DFT results

crystal  system  functional  remark  ΔE of dissociation at 0 K [eV]
gas-phase dissociation Zr(SiMe3)(OMe)3⁺ → Zr(SiMe3)(OMe)2⁺ (rearranged) + OCH3  -  ωB97M-V//ωB97X-D3(BJ)  not checked against measurements  3.59
the gas-phase dissociation IrCp(CO)(NCMe)⁻ → IrCp(CO)⁻ + MeCN  NCMe: acetonitrile  ωB97M-V//ωB97X-D3(BJ)  not checked against measurements; the ion may have a lower form  0.68
gas-phase dissociation Hf(OMe)3(OSiMe3)⁺ → Hf(OMe)3 + OSiMe3⁺ (rearranged)  -  ωB97M-V//ωB97X-D3(BJ)  not checked against measurements  3.12
the gas-phase dissociation MnCp(CO)2(PF3)⁻ → MnCp(CO)2⁻ + PF3  -  ωB97M-V//ωB97X-D3(BJ)  not checked against measurements; the double hybrid and the other functionals disagree  0.95
gas-phase dissociation TeMe(NEt2)⁺ → Te(NEt2)⁺ + CH3  -  ωB97M-V//ωB97X-D3(BJ)  not checked against measurements; a ground state's spin is unsure; spin-contaminated; the ion is at best metastable  2.40
the gas-phase dissociation TeH(NiPr2)⁻ (in loosely held pieces) → TeH⁻ + NiPr2  -  ωB97M-V//ωB97X-D3(BJ)  not checked against measurements  0.41
gas-phase fragmentation reaction [Ru(PF3)5]⁺ → [PF3]⁺ + Ru(PF3)4  -  ωB97M-V//ωB97X-D3(BJ)  not checked against measurements  5.47
gas-phase dissociation Mn(OH)(acac)⁺ → Mn(acac) + OH⁺  acac: acetylacetonato  ωB97M-V//ωB97X-D3(BJ)  not checked against measurements  9.79
gas-phase dissociation MnCp(CO)2(N2)⁻ (in loosely held pieces) → MnCp(CO)2⁻ + N2  -  ωB97M-V//ωB97X-D3(BJ)  not checked against measurements; the double hybrid and the other functionals disagree  0.07
Cr(CO)4⁺ + PH3 dissociation channel of isolated Cr(CO)4(PH3)⁺  -  ωB97M-V//ωB97X-D3(BJ)  not checked against measurements; far from the other functionals; the double hybrid and the other functionals disagree; a ground state's spin is unsure  0.80